Computed values

Q: What does DFT (PBEsol) give for NaAgZnSiTe₄ in I4̄, tetragonal?
A: The lowest optical phonon frequency at Γ (imaginary shown as negative) is 12.96 cm⁻¹.

Task: estimate the PBEsol on HSE06 bands + SOC result for BaTiN2 in P4/nmm.
Answer: 300 K electron mobility averaged over x, y and z 125.4 cm²/(V s), basal-plane electron mobility at 300 K 188.1 cm²/(V s), hole mobility μ_h at 300 K (averaged over directions) 20.79 cm²/(V s), hole mobility in the ab plane at 300 K 31.12 cm²/(V s) and μ_h (∥ c, 300 K) 0.114 cm²/(V s)

Q: What does hybrid DFT (HSE06) give for BaCa₂F₆ in Immm, orthorhombic (at the lattice parameters of BaPb₂F₆)?
A: The computed direct gap E_g,dir is 8.210 eV.

Q: What does DFT (r2SCAN) give for FeB in P6̄m2, hexagonal (+0.75% biaxial strain parallel to (112̄0))?
A: The electronic density of states near the Fermi level (within about 0.2 eV) is 0.410 states/eV per atom, the average Fermi velocity is 3.879 10⁵ m/s, the strain energy is 1.789 meV atom⁻¹ and the ⟨σ_∥⟩ (tension positive) is 4.721 GPa.

Q: What does vdW-DF2 give for K₂CaTiS₄ in P2/m, monoclinic?
A: The hole effective mass m_h* harmonically averaged over directions is 0.529 m0.

Q: What does DFT (PBEsol) give for Al4N3P in P3m1 (remark: without LO-TO splitting)?
A: The highest phonon wavenumber at q = 0 (without LO–TO splitting) is 745 cm⁻¹.

Task: estimate the MS2 result for TiCu₂Al in P4mm, tetragonal (remark: doubtful: it includes the strain energy of another functional's geometry).
Answer: formation enthalpy -0.20 eV per atom

Task: estimate the DFT (PBEsol) result for RuGe₂ in C2/m, monoclinic.
Answer: electronic density of states near the Fermi level (within about 0.2 eV) 0.228 states/eV per atom